Simulation summary

amorphous In-Zn-O with In:Zn = 5:1, In atom (with a share of the trapped electrons; neighbours O at 2.09, 2.10, 2.12 and 2.22 Å; nearest metal In at 2.90 Å; 1.9 Å from the defect) at an O vacancy (charge 0; the missing O was bonded to 4 In; nearest metals In at 1.9 Å, In at 1.9 Å, In at 2.3 Å, In at 2.4 Å and In at 3.8 Å); LAK on r²SCAN geometries (remark: such values missed their lab check, which had only other elements; a learned potential made the glass; it may ionize in a larger cell); quadrupole coupling C_Q of ¹¹⁵In: -76 MHz; field-gradient asymmetry η: 0.77
amorphous In-Ga-O with In:Ga = 2:1, In atom (bonded to 6 O; 3.51 Å from the defect) at an O vacancy holding one H (charge -1; as H on metal; the missing O was bonded to 2 In and 1 Ga; nearest metals Ga at 1.9 Å, In at 2.1 Å, In at 2.3 Å, In at 3.2 Å and Ga at 3.3 Å); HSE06 on r²SCAN geometries (remark: such values missed their lab check, which had only other elements; a learned potential made the glass; metals trap two of the electrons, and in HSE06 such forms are almost never as stable as charge +1); quadrupole coupling C_Q of ¹¹⁵In: 272 MHz
amorphous In-Zn-O with In:Zn = 2:1, In atom (bonded to 4 O; 3.10 Å from the defect) at interstitial H (charge -1; as H on metal; nearest metals Zn at 1.7 Å, In at 2.0 Å, Zn at 2.5 Å, In at 3.1 Å and In at 3.3 Å); LAK on r²SCAN geometries (remark: such values missed their lab check, which had only other elements; a learned potential made the glass; usually not the lowest form at this charge; includes a lasting rearrangement of the glass); quadrupole coupling C_Q of ¹¹⁵In: 231 MHz